According to r²SCAN, Co3Zn in Pm-3m has a largest site-resolved magnetic moment of 1.87 μ_B, a magnetization of 1.34 T, a magnitude of the spin polarisation of the Fermi-level density of states of 67 % and an energetic preference for ferromagnetism over the lowest-lying alternative ordering of 107 meV per magnetic atom.
At the GGA-PBE level, SrFeO4 in I41/amd shows a largest site-resolved magnetic moment of 1.13 μ_B, a magnetization of 0.00 T and an energetic preference for ferromagnetism over the lowest-lying alternative ordering of -24 meV per magnetic atom.
At the r²SCAN level, Mn3Fe5Co8 in R-3m shows a largest site-resolved magnetic moment of 3.24 μ_B, a magnetization of 2.35 T, a magnitude of the spin polarisation of the Fermi-level density of states of 68 % and an energetic preference for ferromagnetism over the lowest-lying alternative ordering of 124 meV per magnetic atom.
At the r²SCAN level, InLiRhZr in F-43m shows a largest site-resolved magnetic moment of 0.25 μ_B, a magnetization of 0.12 T, a magnitude of the spin polarisation of the Fermi-level density of states of 10 % and an energetic preference for ferromagnetism over the lowest-lying alternative ordering of 9 meV per magnetic atom.
According to r²SCAN+U, Nb2O6V in P2_1/c has a largest site-resolved magnetic moment of 2.05 μ_B, a magnetization of 0.00 T and an energetic preference for ferromagnetism over the lowest-lying alternative ordering of -12.3 meV per magnetic atom.
According to r²SCAN, AsRhYb in P-62m has a largest site-resolved magnetic moment of 0.33 μ_B, a magnetization of 0.00 T, a magnitude of the spin polarisation of the Fermi-level density of states of 0.0 % and an energetic preference for ferromagnetism over the lowest-lying alternative ordering of -1.8 meV per magnetic atom.
According to r²SCAN, Fe4NiP in Cmmm has a largest site-resolved magnetic moment of 2.70 μ_B, a magnetization of 1.87 T, a magnitude of the spin polarisation of the Fermi-level density of states of 36 % and an energetic preference for ferromagnetism over the lowest-lying alternative ordering of 55 meV per magnetic atom.
At the r²SCAN level, AsPU in P4/nmm shows a largest site-resolved magnetic moment of 1.80 μ_B, a magnetization of 0.00 T, a magnitude of the spin polarisation of the Fermi-level density of states of 0.0 % and an energetic preference for ferromagnetism over the lowest-lying alternative ordering of -9.5 meV per magnetic atom.